Calculated properties

Crystal  Space group  System  Theory  z − z(unrelaxed terrace) [angstrom]  Shortest Sb-Cu interatomic distance [angstrom]
Cu  Fm-3m  antimony as a solute on the (100) face, unreconstructed vicinal (9 -1 1) surface, steps along [011], terrace width 11.4 Å, one Sb per 7.6 Å of step length, Sb substituting for a surface-layer Cu atom in the middle of the terrace  GGA-PBEsol  0.54  2.61